DFT results

Task: estimate the rVV10 result for trigonal HfW<sub>3</sub>S<sub>6</sub>Te<sub>2</sub> [P3m1].
Answer: stiffness matrix element C33 57.72 GPa, stiffness matrix element C44 10.85 GPa and ν<sub>H</sub> 0.266

Q: What does GGA-PBEsol give for hexagonal Ti<sub>4</sub>Ga<sub>3</sub> [P6/mmm]?
A: The stiffness matrix element C33 is 255.4 GPa, the stiffness matrix element C44 is 99.89 GPa, the ν<sub>H</sub> is 0.188, the longitudinal wave speed c<sub>L</sub> in a polycrystal is 6.560 km/s, the polycrystalline transverse sound velocity is 4.065 km/s and the Debye temperature from elastic constants is 538.0 K.